Computed values

r2SCAN+rVV10 predicts that the reaction O(surface) + 2 HF(g) → 2 F(surface) + H2O(g) on initially bare tetragonal SrTiO3(001), SrO-ended, after replacing 0.8 O per nm² by 2 F each (1.21 nm² cell) (remark: not checked against measurements) has a mean energy of reaction for building up this coverage from zero of -2.74 eV.